DFT results

the gas-phase addition VOCl3 + SiH2Cl2 → V(SiH2ClO)Cl4
functional: ωB97X-D3(BJ)
Hirshfeld charge on the V in the first reactant: 0.45 e
Si-Cl distance (reacting bond in the second reactant): 2.04 Å
Si-Cl Mayer bond order (reacting bond in the second reactant): 1.18
Hirshfeld charge on the Si in the second reactant: 0.35 e